formula & space group & functional & result \\
\hline
LaTc2C2 & Fddd & r2SCAN meta-GGA & La 5d partial density of states at the Fermi level per eV per La atom 0.21; La 4f partial density of states at the Fermi level per eV per La atom 0.089; Tc 4d partial density of states at the Fermi level per eV per Tc atom 0.73; C 2p partial density of states at the Fermi level per eV per C atom 0.077 \\
Ni$_{2}$CrSe$_{4}$ & P$\bar{1}$ & r2SCAN meta-GGA & Ni 3d partial density of states at the Fermi level per eV per Ni atom 0.40; Cr 3d partial density of states at the Fermi level per eV per Cr atom 0.25; Se 4p partial density of states at the Fermi level per eV per Se atom 0.37 \\
Co$_{3}$InSn$_{5}$ & P6/mmm & r2SCAN meta-GGA & Co 3d partial density of states at the Fermi level per eV per Co atom 0.85; In 5s partial density of states at the Fermi level per eV per In atom 0.065; In 5p partial density of states at the Fermi level per eV per In atom 0.68; Sn 5s partial density of states at the Fermi level per eV per Sn atom 0.10; Sn 5p partial density of states at the Fermi level per eV per Sn atom 0.32 \\
Sc$_{2}$Rh$_{4}$GeSi & Amm2 & r2SCAN meta-GGA & Sc 3d partial density of states at the Fermi level per eV per Sc atom 0.38; Rh 4d partial density of states at the Fermi level per eV per Rh atom 0.44; Ge 4s partial density of states at the Fermi level per eV per Ge atom 0.040; Ge 4p partial density of states at the Fermi level per eV per Ge atom 0.25; Si 3p partial density of states at the Fermi level per eV per Si atom 0.24 \\
Zr$_{6}$C$_{4}$P & Cmcm & r2SCAN meta-GGA & Zr 4d partial density of states at the Fermi level per eV per Zr atom 0.28; C 2p partial density of states at the Fermi level per eV per C atom 0.050; P 3p partial density of states at the Fermi level per eV per P atom 0.032 \\
AgGa8Al2 & P4/mmm & r2SCAN meta-GGA & Ag 4d partial density of states at the Fermi level per eV per Ag atom 0.068; Ga 4s partial density of states at the Fermi level per eV per Ga atom 0.11; Ga 4p partial density of states at the Fermi level per eV per Ga atom 0.25; Al 3p partial density of states at the Fermi level per eV per Al atom 0.22 \\
HgGeSe & P2$_{1}$/m & r2SCAN+rVV10 & Hg 5d partial density of states at the Fermi level per eV per Hg atom 0.004; Ge 4s partial density of states at the Fermi level per eV per Ge atom 0.009; Ge 4p partial density of states at the Fermi level per eV per Ge atom 0.033; Se 4p partial density of states at the Fermi level per eV per Se atom 0.025 \\
Mg5NiRh4 & P4/mmm & r2SCAN meta-GGA & Ni 3d partial density of states at the Fermi level per eV per Ni atom 0.50; Rh 4d partial density of states at the Fermi level per eV per Rh atom 0.55 \\
Ta6FeSn2 & P-62m & r2SCAN meta-GGA & Ta 5d partial density of states at the Fermi level per eV per Ta atom 0.70; Fe 3d partial density of states at the Fermi level per eV per Fe atom 0.69; Sn 5s partial density of states at the Fermi level per eV per Sn atom 0.009; Sn 5p partial density of states at the Fermi level per eV per Sn atom 0.055 \\
Sr3RhTiO7 & I4mm & r2SCAN meta-GGA & Sr 4d partial density of states at the Fermi level per eV per Sr atom 0.023; Rh 4d partial density of states at the Fermi level per eV per Rh atom 1.17; Ti 3d partial density of states at the Fermi level per eV per Ti atom 0.003; O 2p partial density of states at the Fermi level per eV per O atom 0.12 \\
La$_{2}$ScSnC & P4/mmm & r2SCAN meta-GGA & La 5d partial density of states at the Fermi level per eV per La atom 0.78; La 4f partial density of states at the Fermi level per eV per La atom 0.076; Sc 3d partial density of states at the Fermi level per eV per Sc atom 1.07; Sn 5s partial density of states at the Fermi level per eV per Sn atom 0.017; Sn 5p partial density of states at the Fermi level per eV per Sn atom 0.087; C 2p partial density of states at the Fermi level per eV per C atom 0.10 \\
LuV$_{2}$Al$_{20}$ & Fd$\bar{3}$m & r2SCAN meta-GGA & Lu 5d partial density of states at the Fermi level per eV per Lu atom 0.46; Lu 4f partial density of states at the Fermi level per eV per Lu atom 0.004; V 3d partial density of states at the Fermi level per eV per V atom 0.79; Al 3p partial density of states at the Fermi level per eV per Al atom 0.17 \\